First-principles data

DFT-r2SCAN predicts that the (0 0 1) InNbO4 surface in C2/m, no. 12 (terminated by O over O and InO) has a theoretical E_gap at the surface of 3.99 eV.
DFT-r2SCAN gives neutral Vac_V in VAu4 in I4/m, no. 87 (V-rich regime) an E_f of 0.8 eV.
DFT-r2SCAN predicts that an isolated Al impurity in Y7Rh3 in P6_3mc, no. 186 (remark: it replaces Y) has a heat of solution ΔH_sol at the solubility limit of 0.78 eV and a ΔV on adding the solute of -15.1 Å³ per solute atom.
r2SCAN with HSE06 band edges gives Mg_Cd in MgCd2S3 in Imm2, no. 44 (growth conditions most conducive to defect formation) a defect formation energy ΔHD,q (q = +2, EF = EV) of 0.69 eV and a defect formation energy ΔHD,q (q = 0, EF = EV) of 0.03 eV.